{"formula": "La2AsTe", "sg": "P4/mmm", "case": "(110) surface, 12.5 Å film", "xc": "vdW-DF2", "remark": "doubtful", "density of states within about 0.2 eV of the Fermi energy [states/eV per atom]": 0.456}
{"formula": "Ca4Sb2N", "sg": "I4/mmm", "case": "(100) surface, 9.5 Å film", "xc": "r²SCAN+SOC", "density of states within about 0.2 eV of the Fermi energy [states/eV per atom]": 0.810}